Computed values

CaLa2Nb2O9 (I4/mmm)
functional: HSE
calculated VBM–CBM gap: 3.0 eV

Ca3CoO (Pm-3m), spins up-up-down
functional: PBEsol+SOC
magnetic moment: 0.1 μB per atom

antifluorite potassium hexachlororhenate (Fm$\bar{3}$m), +3% uniaxial strain along [001]
functional: TASK
remark: not the ground state
maximum spin magnetic moment on a single atom: 2.469 μB
experiment: unstrained K2ReCl6 (Fm-3m): ordered moment = 2.6 μB (for Re, neutron diffraction)

IrTi4Al5 (P4/mmm)
functional: GGA-PBEsol
ΔH$_f$: -0.5 eV/atom

Nb$_3$Co$_2$Rh (Cm), at 12 GPa
functional: r²SCAN
electronic DOS in a window of about ±0.4 eV centered on the Fermi energy: 0.964 states/eV per atom

Cs$_2$K$_2$HfSe$_4$ (C222)
functional: SCAN
remark: doubtful
direction-averaged hole mass m$_h$ (harmonic mean): 4.810 m_e

SmCuO3 (Pm-3m)
functional: GGA-PBEsol
magnetic moment: 1.0 μB per atom

ordered Ag$_2$Si$_{0.5}$Ge$_{0.5}$S$_3$ (P1)
functional: DD-PBE0
calculated smallest direct gap: 1.750 eV

ordered Sn$_{0.25}$Ge$_{0.75}$Se$_{0.75}$Te$_{0.25}$ (Pm)
functional: DFT-LDA
direction-averaged hole mass m$_h$ (harmonic mean): 0.361 m_e

BAl$_6$As$_6$Sb (R3m)
functional: MS-B86bl
calculated VBM–CBM gap: 0.0 eV

C$_{10}$H$_{10}$I$_4$N$_2$Pt (C2/m)
functional: PET-MAD-S 1.6+D3(BJ) (machine-learned potential)
bulk elastic modulus: 18 GPa

Fe$_3$Co$_2$Al$_3$ (R3m), at 9 GPa
functional: GGA-PBEsol
volume strain ε$_V$: -3.985 %

Y$_5$As (R$\bar{3}$m)
functional: SevenNet-l3i5 (machine-learned potential)
ΔH$_f$: -0.4 eV/atom

Sr2AgBi (Fm-3m)
functional: HSE
remark: doubtful: it includes the strain energy of another functional's geometry
total energy with respect to the P4/mmm structure (form 1): -124.4 meV/atom

In5Bi3S3 (Pmm2)
functional: GGA-PBEsol
mean atomic volume: 35 Å^3/atom

ruthenium tetroxide (C2/c), -1% biaxial strain in the (001) plane
functional: r2SCAN+D3(BJ)
mean atomic volume: 14 Å^3/atom